Computed values

Calculations on V_C at the C core of the 90° Shockley partial dislocation in SiC (F-43m) (Burgers vector 1/6⟨112⟩, line along ⟨110⟩, glide plane (111), core structure: glide set, with the double-period reconstruction, one defect per 12.3 Å of line) with DFT-r2SCAN yield a lowest-energy site to core center distance (q = 0) of 0.7 Å and an excess Voronoi volume, in the undecorated dislocation core, of the lowest-energy site for defect charge 0 of -5.6 %.
With DFT-r2SCAN, we obtain for O-site vacancy at the core of an a-type threading edge dislocation in ZnO (P63mc) (Burgers vector 1/3⟨11-20⟩, line along [0001], glide plane (1-100), core structure: 8 ring, one defect per 10.4 Å of line) a lowest-energy site to core center distance (q = +2) of 0.2 Å and an excess Voronoi volume, in the undecorated dislocation core, of the lowest-energy site for defect charge +2 of -1.1 %.